Simulation summary

Q: What does transition-state theory on optB88-vdW//r2SCAN+rVV10 (no better than guessing on published processes) give for the initial uptake of SiH3Cl with no inhibitor on Cl-terminated Si0.5Ge0.5(100)(2×1) (one Cl per dimer atom) vs. amorphous SiO2 with 4.1 OH/nm² (precursor at 10 Pa) (remark: r2SCAN+rVV10 missed its lab check on sticking probabilities; first steps on ideal surfaces, not a film's selectivity; one patch of a glass that a learned potential made; the limits are for a further step that takes 1 s or no time; the slab has a lower form; this approach missed its lab check on selectivity; uptake on Cl-terminated SiGe may be too low)?
A: The lower bound on log10 of the ratio of the uptake rate on Cl-terminated SiGe to that on SiO2 at 400 °C is -17.1, the lower bound on log10 of the ratio of the uptake rate on Cl-terminated SiGe to that on SiO2 at 500 °C is -16.6, the lower bound on log10 of the ratio of the uptake rate on Cl-terminated SiGe to that on SiO2 at 600 °C is -16.2, the upper limit of log10 S at 400 °C (S = uptake rate on Cl-terminated SiGe divided by that on SiO2) is -4.8, the upper limit of log10 S at 500 °C (S = uptake rate on Cl-terminated SiGe divided by that on SiO2) is -4.2 and the upper limit of log10 S at 600 °C (S = uptake rate on Cl-terminated SiGe divided by that on SiO2) is -3.7.